Computed values

CsCl-type MgPd, (110) face, sites: 2 / RPA, on RPBE's structures / RPA adsorption energy of H -0.31 eV / E$_{ads}$^RPA(CO) -0.65 eV / E$_{ads}$(H) − E$_{ads}$(CO) (RPA) 0.34 eV
thallium phosphide TlP (No. 164) / r2SCAN+rVV10 / volume 24.2 Å3/atom
BiSe2 (C2/m), neutral Bi vacancy / r2SCAN+rVV10 / vacancy-induced Δμ$_{tot}$ 0.00 μB
KCu$_2$AsS$_4$ (No. 121) / r2SCAN+rVV10 / heat of formation -0.47 eV per atom
VFePt2 (P4/mmm), (001) surface / r²SCAN / γ$_{surf}$ 2.22 J/m2
titanium vanadium molybdenum oxide TiV$_4$MoO$_9$ (No. 2) / HSE06 / heat of formation -2.65 eV per atom
sodium magnesium chloride Na$_2$MgCl$_4$ (No. 55) / r2SCAN+rVV10 / calculated band gap E$_g$ 5.77 eV
Be$_2$GeSi$_7$O$_{18}$ (No. 1), carriers: electrons / HSE06 / m$_e$* (HSE06, lightest direction) 0.55 m0 / effective mass m* of electrons along the axis of largest mass from the HSE06 hybrid functional 0.83 m0 / assured DOS mass m$_d$* for electrons from HSE06 0.61 m0 / electron Fermi-surface complexity factor calculated with the HSE06 hybrid functional 1 / assured HSE06 conduction-band complexity factor 1 / minimum vertical separation between the two lowest conduction bands near the CBM (HSE06) 0.96 eV
Ga$_8$Sb$_3$Se$_8$ (No. 147) / an optimally tuned hybrid with spin-orbit coupling / calculated band gap E$_g$ 1.09 eV
cesium zinc gallium selenide Cs$_7$Zn$_{12}$GaSe$_{16}$ (No. 1) / r2SCAN+rVV10 / modulus of elasticity in shear 16 GPa / Young's modulus 40 GPa
magnesium indium gallium sulfide MgInGaS$_4$ (No. 91) / r2SCAN+rVV10 / heat of formation -1.04 eV per atom
barium nickel oxide BaNi$_3$O$_7$ (No. 148) / r2SCAN+U / volume 13.0 Å3/atom